Q: What does HSE06 give for a P_{N} center (5-fold site) in Nb₄N₅ (I4/m, #87) (substituted fraction x = 1/20)?
A: The density of states within about 0.4 eV of the Fermi level is 0.176 states/eV per atom.

Q: What does r2SCAN+D3(BJ) give for an As_{Te} center (site 1 of 2) in ordered SnS₁.₅Te₀.₅ (P1, #1) (substituted fraction x = 1/4)?
A: The density of states within about 0.4 eV of the Fermi level is 0.127 states/eV per atom.

Task: estimate the HSEsol result for a v_{Sb} (q = 0) center (site 4 of 4) in ordered AlP₀.₁₂₅As₀.₃₇₅Sb₀.₅ (Pm, #6) (simulation box of 32 atoms) (remark: doubtful).
Answer: net spin moment of the cell 0.000 μB and largest spin moment on one atom 0.000 μB

Task: estimate the PET-OMat-S (machine-learned potential) result for the (10-10) surface of MgZrAl (P-62m) (20.4 Å film).
Answer: surface energy 1.40 J/m2